Task: estimate the DFT-HSE06 result for H in place of O in the a-HfO2 stack between Ti3AlC(001) electrodes (1.8 Å from the electrode's outer plane at interface 1, at a site bonded to 1 Al + 2 Hf, 7.2×10¹³ per cm²) (remark: one site in one model; run without spin; not checked against measurements).
Answer: formation energy with EF at the electrode Fermi level, relative to H2 and O2 molecules 5.17 eV

Q: What does LAK give for La in place of Hf in the a-HfO2 stack between TiN(001) electrodes (8.5 Å from the electrode's outer plane at interface 2, in the amorphous HfO2, at a site bonded to 6 O, 8.6×10¹³ per cm²) (remark: one site in one model; not checked against measurements)?
A: The energy of formation with respect to double hexagonal close-packed lanthanum and hexagonal close-packed hafnium, with the Fermi level set by the electrode is -0.52 eV.

Q: What does DFT-HSE06 give for H on O's site in a stack of monoclinic HfO2(001) between TaN(001) electrodes (2.3 Å from the electrode's outer plane at interface 1, at a site bonded to 2 Hf + 1 Ta, 7.5×10¹³ per cm²) (remark: one site in one model; the defect moves or rebonds away from this site; includes a wider rearrangement of the stack; not checked against measurements)?
A: The formation energy with EF at the electrode Fermi level, relative to H2 and O2 molecules is 4.92 eV.

Q: What does DFT-PBEsol give for N-for-O substitution in a monoclinic ZrO2(010) stack with TiN(001) electrodes on both sides (3.4 Å from the electrode's outer plane at interface 1, in the monoclinic ZrO2, at a site bonded to 1 Ti + 2 Zr, 9.2×10¹³ per cm²) (remark: one site in one model; the defect moves or rebonds away from this site; includes a wider rearrangement of the stack; not checked against measurements)?
A: The formation energy with EF at the electrode Fermi level, relative to N2 and O2 molecules is 3.02 eV.

Q: What does DFT-HSE06 give for Si-for-Hf substitution in the amorphous HfO2 layer of an Ru(0001)-electrode stack (3.0 Å from the electrode's outer plane at interface 1, at a site bonded to 5 O + 3 Ru, 10.5×10¹³ per cm²) (remark: one site in one model; includes another atom's leaving its site; includes a wider rearrangement of the stack; run without spin; a hybrid's energy for a metal is a doubtful reference; not checked against measurements)?
A: The ΔEf at EF = EF(electrode), w.r.t. Si and hcp-Hf is 1.85 eV.

Q: What does LAK give for an O vacancy in a TiN(001)/amorphous Al2O3/TiN(001) stack (5.4 Å from the electrode's outer plane at interface 1, in the amorphous Al2O3, at a site bonded to 3 Al, 8.6×10¹³ per cm²) (remark: one site in one model; includes a wider rearrangement of the stack; a lone defect's would differ; not checked against measurements)?
A: The formation energy at the Fermi energy of the electrode, using the O2 molecule as the chemical potential reference is 5.26 eV, the energy change for transferring the O from this site into the electrode in place of an inner N, which shifts towards or into the interface (negative when favourable) is 5.84 eV, the energy to transfer this site's O onto an already vacant N site of the electrode (negative if energetically favourable) is 0.77 eV and the segregation energy of this site's O to the nearer interface (negative = segregation favored) is 0.10 eV.

Q: What does DFT-HSE06 give for the La-for-Hf substitution in a metal-insulator-metal structure (TiN(111) electrodes, orthorhombic Hf0.5Zr0.5O2, 5.6 excess O per nm²) (2.8 Å from the electrode's outer plane at interface 1, at a site bonded to 7 O, 6.3×10¹³ per cm²) (remark: one site in one model; run without spin; a hybrid's energy for a metal is a doubtful reference; not checked against measurements)?
A: The energy of formation with respect to double hexagonal close-packed lanthanum and hexagonal close-packed hafnium, with the Fermi level set by the electrode is -0.76 eV.

Q: What does DFT-HSE06 give for F_i in the W(110)-electrode/amorphous HfO2/W(110)-electrode stack with 6.2 nm⁻² of excess O (2.2 Å from the electrode's outer plane at interface 1, 8.8×10¹³ per cm²) (remark: one site in one model; not checked against measurements)?
A: The formation energy at the Fermi energy of the electrode, using the F2 molecule as the chemical potential reference is -3.86 eV.

Task: estimate the DFT-HSE06 result for Cl on O's site in a stack of orthorhombic Hf0.5Zr0.5O2 between W(001) electrodes with 6.0 more O per nm² (1.5 Å from the electrode's outer plane at interface 1, at a site bonded to 1 W + 2 Zr, 7.5×10¹³ per cm²) (remark: one site in one model; the defect moves or rebonds away from this site; not checked against measurements).
Answer: formation energy with EF at the electrode Fermi level, relative to Cl2 and O2 molecules 3.27 eV

Q: What does LAK give for interstitial hydrogen in an amorphous SiO2 stack between TiN(001) electrodes, enriched by 1.7 O per nm² (2.0 Å from the electrode's outer plane at interface 1, 8.6×10¹³ per cm²) (remark: one site in one model; not checked against measurements)?
A: The formation energy at the Fermi energy of the electrode, using the H2 molecule as the chemical potential reference is -0.26 eV.

Task: estimate the LAK result for La on Si's site in a stack of amorphous SiO2 between Mo(110) electrodes with 1.8 more O per nm² (8.7 Å from the electrode's outer plane at interface 1, in the amorphous SiO2, at a site bonded to 4 O, 8.9×10¹³ per cm²) (remark: one site in one model; includes a wider rearrangement of the stack; a lone defect's would differ; not checked against measurements).
Answer: formation energy at the electrode's Fermi level (against double hcp La and Si) 0.76 eV